1. cubic WRu$_{2}$Al intermetallic (Fm-3m, no. 225): DFT-PBE cell volume per atom 14.3 Å³/atom
2. trigonal La$_{2}$Y$_{2}$Sc$_{2}$O$_{9}$ (lanthanum yttrium scandium oxide) (P3m1, no. 156): MACE-MPA-0 (machine-learned potential) E$_{form}$ -3.52 eV/atom
3. cubic BeNi intermetallic (Pm-3m, no. 221): PET-OMat-S (machine-learned potential) (remark: without LO-TO splitting) ω$_{max}$(Γ) 487 cm-1
4. PdPtNi2 (P2/m): DFT (LDA) mean density of states in a window of roughly ±0.2 eV centred on E$_{F}$ 1.675 states/eV per atom, Fermi-surface average of v$_{F}$ 2.484 10⁵ m/s, spin polarisation in the vicinity of the Fermi level -70.71 %, largest local spin magnetic moment μ$_{spin}$ 0.862 Bohr magnetons
5. hexagonal Li$_{7}$Mg intermetallic (P-6m2, no. 187): DFT (r2SCAN) E$_{form}$ -0.01 eV/atom
6. spinel cadmium chromium sulfide, (001) in-plane biaxial strain of +2.25%: DFT-PBE density 4.109 g/cc, average nearest-neighbor distance 2.434 Å, minimum first-shell distance around Cd 2.540 Å, distance from cadmium to the furthest atom in its first coordination sphere 2.540 Å, strain perpendicular to the (001) plane -2.768 % [measured: unstrained CdCr2S4 (spinel, Fd-3m): density = 4.259 g/cm³ (theoretical full density)]
7. FeCoPtNi (Pmmm): WC mean density of states in a window of roughly ±0.2 eV centred on E$_{F}$ 0.706 states/eV per atom, Fermi-surface average of v$_{F}$ 3.450 10⁵ m/s, spin polarisation in the vicinity of the Fermi level -37.48 %, largest local spin magnetic moment μ$_{spin}$ 2.865 Bohr magnetons
8. trigonal MoSi$_{2}$C$_{3}$ (P3m1, no. 156): DFT (r2SCAN) (remark: doubtful: it includes the strain energy of another functional's geometry) E$_{form}$ -0.05 eV/atom
9. CsNa2CuS2 (P4mm): PET-MAD-S 1.6+D3(BJ) (machine-learned potential) lowest zone-center optical phonon frequency (negative if imaginary) -56.88 cm-1
10. tetragonal CaAu$_{2}$Si$_{2}$ (calcium gold silicide) (I4/mmm, no. 139), 6 GPa: PW91 mean density of states in a window of roughly ±0.2 eV centred on E$_{F}$ 0.255 states/eV per atom
11. monoclinic GaAlSe$_{3}$ (gallium aluminum selenide) (Cm, no. 8): MACE-MPA-0 (machine-learned potential) cell volume per atom 23.2 Å³/atom
12. tetragonal Ba$_{2}$CeTiO$_{6}$ (barium cerium titanium oxide) (P4/mmm, no. 123): MACE-MPA-0 (machine-learned potential) E$_{form}$ -3.21 eV/atom